YScVAsO8 in I-4m2 by WC (remark: doubtful: it includes the strain energy of another functional's geometry) -> alloy formation enthalpy from the I4̄m2 parent compounds Y₂VAsO₈ and Sc₂VAsO₈ 28.75 meV atom⁻¹